Computed values

Formula  Symmetry  Case  Theory  VBM depth below vacuum [eV]
GeAs2  Pbam  sheet, 2 layers  r²SCAN+D3(BJ)-ATM  5.14
GeSbTe3  R-3  nanosheet, N = 2 layers  r²SCAN+D3(BJ)  4.88
SnF3 (001)  Fm-3m  film thickness 4.3 Å  hybrid DFT (HSE06)  8.99
ordered Hg0.5Zn0.5S  -  slab cut parallel to the (100) plane, slab thickness of about 10 Å, surface indexed in the ordered cell  PBEsol+D3  5.83
Zn2MgSrF8 (100)  Cmmm  film thickness 10.1 Å  rVV10  8.41
HfZnN2 (11-20)  P3m1  film thickness 9.7 Å  hybrid DFT (HSE06)  4.86
PaCs2F7 (001)  C2/c  film thickness 7.0 Å  DFT (r2SCAN)  8.11
MgFeF4  C2/c  (001) surface, 5.3 Å film  DFT (r2SCAN)  4.38